Within DFT-r2SCAN, Pt7In3 (space group C2/m, #12) is found to have a formation energy per atom of -0.44 eV atom⁻¹.